Simulation summary

crystal	space group	system	functional	result
Hf1 Li4 Sc5	P4/mmm, no. 123	-	MGGAC	DOS near EF (about ±0.2 eV) 1.210 states/eV per atom
Fe7 Ni2	P-3m1, no. 164	+2.4% biaxial strain in the (0001) plane	BEEF-vdW	DOS near EF (about ±0.2 eV) 1.055 states/eV per atom; DOS spin polarization near EF -71.48 %; largest local spin magnetic moment μ_spin 2.676 μ_B